First-principles data

| Compound | Space group | System | Method | Remark | Result |
|---|---|---|---|---|---|
| baddeleyite-type HfO₂ | - | defect pair of C on the O site and La on the Hf site, 3-fold Hf-coordinated O site, mean distance 2.08 Å, total magnetic moment 1 μB for q = +2 and 2 μB for q = +1, metastable configuration for q = +2 | r2SCAN | it has rearranged away from the named sites; one charge is never the lowest (negative U); such values missed their lab check | relaxation energy in charge state +2, from the equilibrium geometry of charge state +1 1.23 eV; Huang–Rhys factor in charge state +2, starting from the geometry of charge state +1 35; 1D effective phonon energy ħΩ, charge +2, +2/+1 CCD 30 meV; relaxation energy in charge state +1, from the equilibrium geometry of charge state +2 1.41 eV; Huang–Rhys factor in charge state +1, starting from the geometry of charge state +2 39; 1D effective phonon energy ħΩ, charge +1, +2/+1 CCD 31 meV |
| α-Al₂O₃ | - | N interstitial, total spin moment of 1 μB in the 0 charge state and 0 μB in the -1 charge state, with a metastable structure in the -1 charge state | HSE06 | such values missed their lab check | relaxation energy in charge state 0, from the equilibrium geometry of charge state -1 1.62 eV; Huang–Rhys factor in charge state 0, starting from the geometry of charge state -1 24; 1D effective phonon energy ħΩ, charge 0, 0/-1 CCD 62 meV; relaxation energy in charge state -1, from the equilibrium geometry of charge state 0 1.62 eV; Huang–Rhys factor in charge state -1, starting from the geometry of charge state 0 24; 1D effective phonon energy ħΩ, charge -1, 0/-1 CCD 61 meV |
| cassiterite (SnO₂) | - | Cr on the Sn site, overall spin moment 1 μB when the defect charge is +1, 2 μB when it is 0 | DD-r2SCAN | the spin is unsure; such values missed their lab check | relaxation energy in charge state +1, from the equilibrium geometry of charge state 0 0.73 eV; Huang–Rhys factor in charge state +1, starting from the geometry of charge state 0 16; 1D effective phonon energy ħΩ, charge +1, +1/0 CCD 35 meV; relaxation energy in charge state 0, from the equilibrium geometry of charge state +1 0.90 eV; Huang–Rhys factor in charge state 0, starting from the geometry of charge state +1 20; 1D effective phonon energy ħΩ, charge 0, +1/0 CCD 38 meV |
| alpha-GaN | - | defect pair of Cd on the Ga site and a missing Ga atom, overall spin moment 2 μB when the defect charge is -2, 1 μB when it is -3 | DD-r2SCAN | the pair isn't bound at some charges; such values missed their lab check | relaxation energy in charge state -2, from the equilibrium geometry of charge state -3 0.59 eV; Huang–Rhys factor in charge state -2, starting from the geometry of charge state -3 14; 1D effective phonon energy ħΩ, charge -2, -2/-3 CCD 36 meV; relaxation energy in charge state -3, from the equilibrium geometry of charge state -2 0.66 eV; Huang–Rhys factor in charge state -3, starting from the geometry of charge state -2 15; 1D effective phonon energy ħΩ, charge -3, -2/-3 CCD 40 meV |
| c-Si | - | defect pair of a Sn substitutional and the C interstitial, overall spin moment 0 μB when the defect charge is 0, 1 μB when it is -1 | HISS | such values missed their lab check | relaxation energy in charge state 0, from the equilibrium geometry of charge state -1 0.12 eV; Huang–Rhys factor in charge state 0, starting from the geometry of charge state -1 5.0; 1D effective phonon energy ħΩ, charge 0, 0/-1 CCD 24 meV; relaxation energy in charge state -1, from the equilibrium geometry of charge state 0 0.09 eV; Huang–Rhys factor in charge state -1, starting from the geometry of charge state 0 4.3; 1D effective phonon energy ħΩ, charge -1, 0/-1 CCD 21 meV |
| beta-Si3N4 | P63/m | Al on Si's site next to Si on N's site, on the N site with 3 Si neighbours at a mean 1.73 Å, net spin 1 μB at charge +1 and 0 μB at charge 0 | HSE06 | one charge is never the lowest (negative U); the pair isn't bound at some charges; such values missed their lab check | relaxation energy in charge state +1, from the equilibrium geometry of charge state 0 0.88 eV; Huang–Rhys factor in charge state +1, starting from the geometry of charge state 0 20; 1D effective phonon energy ħΩ, charge +1, +1/0 CCD 35 meV; relaxation energy in charge state 0, from the equilibrium geometry of charge state +1 1.10 eV; Huang–Rhys factor in charge state 0, starting from the geometry of charge state +1 20; 1D effective phonon energy ħΩ, charge 0, +1/0 CCD 49 meV |
| 4H-SiC | - | defect pair of Mg on the Si site and P on the C site, on the quasi-cubic site of C and the quasi-cubic site of Si, net spin 1 μB at charge 0 and 0 μB at charge -1 | DD-r2SCAN | such values missed their lab check | relaxation energy in charge state 0, from the equilibrium geometry of charge state -1 0.38 eV; Huang–Rhys factor in charge state 0, starting from the geometry of charge state -1 6.0; 1D effective phonon energy ħΩ, charge 0, 0/-1 CCD 57 meV; relaxation energy in charge state -1, from the equilibrium geometry of charge state 0 0.44 eV; Huang–Rhys factor in charge state -1, starting from the geometry of charge state 0 6.4; 1D effective phonon energy ħΩ, charge -1, 0/-1 CCD 62 meV |
| ordered Hf₀.₅Zr₀.₅O₂ | Pc, monoclinic | defect pair of Sc on the Hf site and the H interstitial, overall spin moment 0 μB when the defect charge is 0, 1 μB when it is -1 | r2SCAN | one charge is never the lowest (negative U); one charge would lose its carrier to a band; such values missed their lab check | relaxation energy in charge state 0, from the equilibrium geometry of charge state -1 1.05 eV; Huang–Rhys factor in charge state 0, starting from the geometry of charge state -1 20; 1D effective phonon energy ħΩ, charge 0, 0/-1 CCD 46 meV; 1D effective phonon energy ħΩ, charge -1, 0/-1 CCD 37 meV |
| monoclinic ZrO₂ | - | Se on the O site, O site surrounded by 3 Zr atoms averaging 2.09 Å away, m_tot(q = 0) = 0 μB, m_tot(q = -1) = 1 μB | HISS | such values missed their lab check | relaxation energy in charge state 0, from the equilibrium geometry of charge state -1 0.93 eV; Huang–Rhys factor in charge state 0, starting from the geometry of charge state -1 19; 1D effective phonon energy ħΩ, charge 0, 0/-1 CCD 41 meV; 1D effective phonon energy ħΩ, charge -1, 0/-1 CCD 37 meV |
| quartz (SiO₂) | P3₂21, trigonal | defect pair of Sn on the Si site and a missing Si atom, overall spin moment 0 μB when the defect charge is 0, 1 μB when it is -1 | r2SCAN | a lower electronic state was found; the same atoms are lower as another defect; such values missed their lab check | relaxation energy in charge state 0, from the equilibrium geometry of charge state -1 1.73 eV; relaxation energy in charge state -1, from the equilibrium geometry of charge state 0 3.04 eV |
| zincite (ZnO) | - | Au on the Zn site, overall spin moment 0 μB when the defect charge is +1, 1 μB when it is 0 | r2SCAN | from an extrapolated curve; such values missed their lab check | relaxation energy in charge state +1, from the equilibrium geometry of charge state 0 0.47 eV; relaxation energy in charge state 0, from the equilibrium geometry of charge state +1 1.80 eV |
| bixbyite In₂O₃ | Ia-3, cubic | Mg on the In site, In site surrounded by 6 O atoms averaging 2.19 Å away, m_tot(q = +1) = 2 μB, m_tot(q = 0) = 1 μB | HSE06 | the same atoms are lower as another defect; from an extrapolated curve; such values missed their lab check | relaxation energy in charge state +1, from the equilibrium geometry of charge state 0 0.70 eV; Huang–Rhys factor in charge state +1, starting from the geometry of charge state 0 25 |
| cubic Y2O3 | Ia-3 | Bi on Y's site, on the Y site with 6 O neighbours at a mean 2.28 Å, net spin 0 μB at charge +2 and 1 μB at charge +1 | DD-r2SCAN | one charge is never the lowest (negative U); such values missed their lab check | relaxation energy in charge state +2, from the equilibrium geometry of charge state +1 1.40 eV; Huang–Rhys factor in charge state +2, starting from the geometry of charge state +1 22; 1D effective phonon energy ħΩ, charge +2, +2/+1 CCD 61 meV; relaxation energy in charge state +1, from the equilibrium geometry of charge state +2 1.49 eV; Huang–Rhys factor in charge state +1, starting from the geometry of charge state +2 25; 1D effective phonon energy ħΩ, charge +1, +2/+1 CCD 56 meV |
| zinc-blende GaP | F-43m, cubic | P-on-Ga antisite defect, overall spin moment 0 μB when the defect charge is 0, 1 μB when it is -1 | DD-r2SCAN | such values missed their lab check | relaxation energy in charge state 0, from the equilibrium geometry of charge state -1 0.31 eV; Huang–Rhys factor in charge state 0, starting from the geometry of charge state -1 12; 1D effective phonon energy ħΩ, charge 0, 0/-1 CCD 25 meV; relaxation energy in charge state -1, from the equilibrium geometry of charge state 0 0.29 eV; Huang–Rhys factor in charge state -1, starting from the geometry of charge state 0 12; 1D effective phonon energy ħΩ, charge -1, 0/-1 CCD 23 meV |
| InGaZnO4 | P2/m | Al on Ga's site next to a vacancy of Ga, with its cations ordered, net spin 1 μB at charge 0 and 0 μB at charge -1 | r2SCAN | the spin is unsure; one charge is never the lowest (negative U); such values missed their lab check | relaxation energy in charge state 0, from the equilibrium geometry of charge state -1 0.69 eV; Huang–Rhys factor in charge state 0, starting from the geometry of charge state -1 27; 1D effective phonon energy ħΩ, charge 0, 0/-1 CCD 19 meV; relaxation energy in charge state -1, from the equilibrium geometry of charge state 0 1.36 eV; Huang–Rhys factor in charge state -1, starting from the geometry of charge state 0 57; 1D effective phonon energy ħΩ, charge -1, 0/-1 CCD 21 meV |
| zinc-blende GaAs | F-43m, cubic | defect pair of Sn on the Ga site and a missing As atom, total spin moment of 1 μB in the +1 charge state and 0 μB in the 0 charge state, with a metastable structure in the +1 charge state | r2SCAN | one charge is never the lowest (negative U); such values missed their lab check | relaxation energy in charge state 0, from the equilibrium geometry of charge state +1 0.56 eV |